monoclinic Fe4Ni15As [C2/m] by r2SCAN => maximum magnetic moment on an individual atom 3.21 μB, magnetization 1.21 T, magnitude of the spin polarisation P at the Fermi energy 55 %, min(E_non-FM) − EFM 30 meV per magnetic atom
Hf7NbO16 [P1] by r2SCAN0 (remark: the magnetic order is undecided) => maximum magnetic moment on an individual atom 0.47 μB, magnetization 0.04 T, min(E_non-FM) − EFM 0.0 meV per magnetic atom